First-principles data

r2SCAN+rVV10 run on Sc3ZrO(111) slab (P4/mmm) finished: surface energy = 1.43 J m⁻²
r²SCAN run on La4Ti2SnO12 (R-3) finished: computed band-gap energy = 3.99 eV
r2SCAN+U with the gap of HSE06, with independent particles run on BaNi3V2O8(OH)2 (R-3m) finished: thin-film extinction coefficient (k) at λ = 193 nm = 0.81, n (film, λ = 193 nm) = 2.31
r²SCAN run on Fe3Co4(001) slab (I4/mmm) finished: surface energy = 2.79 J m⁻²
r²SCAN run on Sc4Ni3Al16(001) slab (P4/mmm), no spin finished: surface energy = 1.30 J m⁻²
r²SCAN run on Sr7Pb3N2(120) slab (Pmna) finished: surface energy = 0.72 J m⁻²
r²SCAN run on YCo2B2C (I4/mmm) finished: total magnetic moment per atom = 0.00 Bohr magnetons per atom
r²SCAN run on Ca2Ge3O8 (C2/m) finished: V/N = 11.7 Å³ per atom